Calculated properties

According to r2SCAN+rVV10, triclinic C₁₈H₁₂N₂O₄Zn [P-1] has an elastic constant (C11) of 15.9 GPa, an elastic constant (C12) of 15.8 GPa, an elastic constant (C13) of 22.2 GPa, an elastic constant (C22) of 53.3 GPa, an elastic constant (C23) of 16.2 GPa and an elastic constant (C33) of 47.2 GPa.

At the r2SCAN meta-GGA level, cubic GaCuSr [P2₁3] shows an elastic constant (C11) of 66.8 GPa, an elastic constant (C12) of 44.3 GPa and an elastic constant (C44) of 24.0 GPa.